Calculated properties

r2SCAN with hybrid band edges run on a-Zr0.6Ca0.4O1.6/GaN (remark: a learned potential made the glass; this method failed a lab check: barrier for electrons) finished: barrier height for electrons going from GaN to Zr0.6Ca0.4O1.6 = 1.489 eV
r2SCAN+rVV10 with HSE06 band edges run on bct In(101) on tetragonal PbTiO3(100) (remark: this method failed a lab check: a barrier's change between two metals on one substrate) finished: n-type Schottky barrier = 0.41 eV, p-type Schottky barrier = 2.44 eV
r2SCAN with HSE06 band edges run on Ti3AlC2–6H-SiC(0001) interface (remark: this method failed its lab check) finished: n-type Schottky barrier = 0.91 eV, p-type Schottky barrier = 2.00 eV
r2SCAN with HSE06 band edges run on WIr on Si(001) (remark: this method failed its lab check) finished: n-type Schottky barrier = 0.62 eV, p-type Schottky barrier = 0.50 eV
r2SCAN+rVV10 with HSE06 band edges run on tetragonal Mo3B2(100) on rhombohedral BaNiF6(11-20) (remark: this method failed a lab check: a barrier's change between two metals on one substrate) finished: n-type Schottky barrier = 0.48 eV, p-type Schottky barrier = 3.50 eV
r2SCAN+rVV10 with HSE06 band edges run on cubic RuAl(100) on orthorhombic Mg2SiO4(100) (remark: this method failed a lab check: a barrier's change between two metals on one substrate) finished: n-type Schottky barrier = 2.95 eV, p-type Schottky barrier = 3.84 eV
r2SCAN+rVV10 with HSE06 band edges run on tetragonal FePt(001) on monoclinic As2Te3(201) (remark: this method failed a lab check: a barrier's change between two metals on one substrate) finished: n-type Schottky barrier = 0.28 eV, p-type Schottky barrier = 0.39 eV
r2SCAN with HSE06 band edges run on Mg2Er–Ge(110) interface (remark: this method failed its lab check; 4f levels left out) finished: n-type Schottky barrier = 0.66 eV, p-type Schottky barrier = -0.01 eV
r2SCAN+rVV10 with HSE06 band edges run on Bi(0001) on top of M′-fergusonite-structured YTaO4(010) finished: n-type Schottky barrier = 1.34 eV
r2SCAN with HSE06 band edges run on Ti5Sn3–Ge(110) interface (remark: this method failed its lab check) finished: n-type Schottky barrier = 0.51 eV, p-type Schottky barrier = 0.15 eV
r2SCAN+rVV10 with HSE06 band edges run on RuAl(110) on top of bixbyite-structured Y2O3(110) finished: n-type Schottky barrier = 2.40 eV
r2SCAN+rVV10 with HSE06 band edges run on rhombohedral Ti2O3(0001) on trigonal Pr2O2S(0001) (remark: this method failed a lab check: a barrier's change between two metals on one substrate; 4f levels left out) finished: n-type Schottky barrier = 0.85 eV, p-type Schottky barrier = 3.02 eV
r2SCAN with HSE06 band edges run on Co3B–3C-SiC(001) interface (remark: this method failed its lab check) finished: n-type Schottky barrier = 0.52 eV, p-type Schottky barrier = 1.70 eV
r2SCAN+rVV10 with HSE06 band edges run on hexagonal WN(10-10) on monoclinic Ba3P14(011) (remark: this method failed a lab check: a barrier's change between two metals on one substrate) finished: n-type Schottky barrier = 1.31 eV, p-type Schottky barrier = 1.12 eV
r2SCAN with HSE06 band edges run on Zr5Ge3 on Si(110) finished: n-type Schottky barrier = 0.16 eV, p-type Schottky barrier = 0.96 eV
r2SCAN with HSE06 band edges run on Tm–GaAs(110) interface (remark: this method failed a lab check: a barrier's change between two contacts on one III–V crystal; this method failed a lab check: a barrier's change between two nitrides or other such compounds on Si or Ge; 4f levels left out) finished: n-type Schottky barrier = 0.38 eV, p-type Schottky barrier = 0.84 eV [expt.: Tm on GaAs: Schottky barrier for electrons 0.72 eV (film, 1e+16 carriers per cm³, MOCVD-grown GaAs, metal deposited in UHV, I-V)]
r2SCAN+rVV10 with HSE06 band edges run on Ba(110) on ZrO2-ended BaZrO3(001) (cubic perovskite structure) finished: n-type Schottky barrier = -0.09 eV
r2SCAN with HSE06 band edges run on Co–AlGaN2(0001) interface (remark: this method failed its lab check) finished: n-type Schottky barrier = 2.26 eV, p-type Schottky barrier = 1.92 eV
r2SCAN with HSE06 band edges run on MnSi on BAs(001) (remark: this method failed a lab check: a barrier's change between two contacts on one III–V crystal; this method failed a lab check: a barrier's change between two nitrides or other such compounds on Si or Ge) finished: n-type Schottky barrier = 1.07 eV, p-type Schottky barrier = 0.69 eV
r2SCAN with hybrid band edges run on a-Al0.8Si0.2O0.97N0.42/4H-SiC (remark: a learned potential made the glass; this method failed a lab check: barrier for electrons) finished: barrier height for electrons going from 4H-SiC to Al0.8Si0.2O0.97N0.42 = 1.249 eV
r2SCAN+rVV10 with HSE06 band edges run on Pd(111) on top of orthorhombic perovskite-structured LaScO3(100) finished: n-type Schottky barrier = 3.11 eV
r2SCAN with HSE06 band edges run on Nb5Si3–InAs(001) interface (remark: this method failed its lab check) finished: n-type Schottky barrier = -0.45 eV, p-type Schottky barrier = 0.70 eV
r2SCAN+rVV10 with HSE06 band edges run on hexagonal Ti2AlC(0001) on orthorhombic CaSO4(001) (remark: this method failed a lab check: a barrier's change between two metals on one substrate) finished: n-type Schottky barrier = 2.06 eV, p-type Schottky barrier = 6.16 eV
r2SCAN+rVV10 with HSE06 band edges run on Ag(111) on top of K-ended cubic perovskite-structured KMgF3(001) finished: n-type Schottky barrier = 5.33 eV
r2SCAN+rVV10 with HSE06 band edges run on MoTe2 monolayer contacted by Ga(010) (remark: this method failed a lab check: a barrier's change between two contacts, against spectra) finished: n-type Schottky barrier = 0.494 eV, p-type Schottky barrier = 0.882 eV
r2SCAN with HSE06 band edges run on WB–ZnSe(001) interface (remark: this method failed its lab check) finished: n-type Schottky barrier = 1.78 eV, p-type Schottky barrier = 0.51 eV
DFT (r2SCAN) run on IrSi(001)/Si(111) contact with B dopant atoms on interfacial Si sites, at a coverage of 1.3 × 10¹⁴ atoms cm⁻² (remark: another sort of site lies lower; the Fermi level reaches a band edge; an idealized interface; this method failed its lab check) finished: electron Schottky barrier height = 0.78 eV, Schottky barrier height for holes = 0.00 eV
r2SCAN+rVV10 with HSE06 band edges run on HfSe2 monolayer contacted by Ti(11-20) (remark: the sheet didn't stay whole; this method failed a lab check: a barrier's change between two contacts, against spectra) finished: n-type Schottky barrier = 0.391 eV, p-type Schottky barrier = 0.745 eV
r2SCAN with HSE06 band edges run on PtSn2–3C-SiC(001) interface (remark: this method failed its lab check) finished: n-type Schottky barrier = 0.46 eV, p-type Schottky barrier = 1.76 eV
r2SCAN with HSE06 band edges run on Ni3Si–Si(001) interface, with interfacial Ca (remark: this method failed its lab check) finished: n-type Schottky barrier = 0.33 eV, p-type Schottky barrier = 0.79 eV
r2SCAN+rVV10 with HSE06 band edges run on P4/mmm TiAl(101) on C2/c Ta2O5(100) (remark: this method failed a lab check: a barrier's change between two metals on one substrate) finished: n-type Schottky barrier = 0.42 eV, p-type Schottky barrier = 4.27 eV
r2SCAN+rVV10 with HSE06 band edges run on rhombohedral Bi(01-12) on zircon-type ZrSiO4(110) (remark: this method failed a lab check: a barrier's change between two metals on one substrate) finished: n-type Schottky barrier = 1.35 eV, p-type Schottky barrier = 5.14 eV